DFT results

Crystal & Symmetry & Functional & Magnetic moment per atom [μB/atom] \\
\hline
LiCeF4 & I41/a & r2SCAN+U & 0.2 \\
CoPdTi2 & P4/mmm, tetragonal & r2SCAN & 0.0 \\
W3FeB3 & Cmcm & r2SCAN & 0.2 \\
Cl5FeLiNa & C2/c, monoclinic & r2SCAN+U+rVV10 & 0.0 \\